First-principles data

crystal	space group	method	formation energy [eV per atom]
Sc2TiSnO7	Cm, no. 8	MACE-MPA-0 (machine-learned potential)	-3.00
CsLiTe	P-6m2, no. 187	r²SCAN	-1.22
LiTlTiF6	P312, no. 149	r²SCAN	-3.24
delafossite CuScO2	R-3m	RPA@r2SCAN	-2.64